- InGaZnO$_4$ in the amorphous phase, O atom (bonded to 3 In and 1 Ga at 1.95 to 2.34 Å), undefected host, quenched structure no. 4: HSE06 on r²SCAN geometries (remark: such values missed their lab check; a learned potential made the glass) nuclear quadrupole coupling constant C_Q of ¹⁷O 1.81 MHz